Calculated properties

DFT (r2SCAN) run on Cs₅AuO₂Te (P4/mmm), ε_[001] = +1.5%, uniaxial (remark: doubtful) finished: hole effective mass (harmonic mean over directions) = 1.918 m₀
EV93 run on MgCdZn₂O₄ (Cmmm) (remark: doubtful) finished: hole effective mass (harmonic mean over directions) = 0.863 m₀
rVV10 run on C₅FeS₅ (C2/c) finished: hole effective mass (harmonic mean over directions) = 1.852 m₀
PBEsol+D3(BJ) run on chalcopyrite CuAlS2 (I-42d) finished: hole effective mass (harmonic mean over directions) = 0.738 m₀; vs observed: hole mass 1.1 m_e (single crystal, heavy holes, topmost valence band V1, from exciton translation mass 1.0-1.3, exciton reflectivity analysis)
DFT (r2SCAN) run on monoclinic ZrO2 (P21/c), +3% shear strain between [010] and [100] (remark: doubtful) finished: hole effective mass (harmonic mean over directions) = 2.680 m₀
TASK run on MgCd₂Te₃ (C2) finished: hole effective mass (harmonic mean over directions) = 0.426 m₀
DFT (LDA) run on GeAsS₃ (C2/m) (remark: doubtful) finished: hole effective mass (harmonic mean over directions) = 1.150 m₀
DFT-PBEsol run on TlNO2 (P3121), -2.4% biaxial strain in the (0001) plane finished: hole effective mass (harmonic mean over directions) = 1.255 m₀, elastic strain energy = 3.306 meV per atom, direction-averaged in-plane stress σip (positive for tension) = -1.200 GPa
r2SCAN+D3(BJ) run on C₁₆H₁₀ZnN₄O₂ (P1̄), P = 4 GPa finished: hole effective mass (harmonic mean over directions) = 1.643 m₀
DFT (LDA) run on C₉H₇N₃ (P1̄) (remark: doubtful) finished: hole effective mass (harmonic mean over directions) = 4.495 m₀
DFT-PBEsol run on magnesium metagermanate (R3), -2.4% equibiaxial strain in (0001) (remark: doubtful) finished: hole effective mass (harmonic mean over directions) = 2.134 m₀
r2SCAN+SOC run on NaAu₃ZrTe₄ (P4̄2m), -2.4% equibiaxial strain in (100) (remark: doubtful) finished: hole effective mass (harmonic mean over directions) = 0.998 m₀